First-principles data

Task: estimate the r2SCAN result for alpha-ThSi2-type LaSi2 (I41/amd).
Answer: compression modulus 82 GPa

Task: estimate the r2SCAN+rVV10 result for titanium disilicide (111) (Fddd)/trigonal BaMg$_2$As$_2$(0001).
Answer: shortest distance across the interface 2.50 Å and interface dipole 1.40 eV

Task: estimate the r2SCAN result for CoZr on amorphous Al2O3 (remark: a learned potential made the glass).
Answer: workfunction of the detached gate metal 3.25 eV and work of adhesion W$_{ad}$ for rigid separation 2.69 J/m2

Q: What does r2SCAN+rVV10 with HSE06 band edges give for Fm-3m HoAs(100) on P-4m2 InGaP2(001) [zincblende (100)], fit 4 (remark: this method failed a lab check: a barrier's change between two metals on one substrate; 4f levels left out)?
A: The electron Schottky barrier is 1.10 eV and the hole Schottky barrier is 0.682 eV.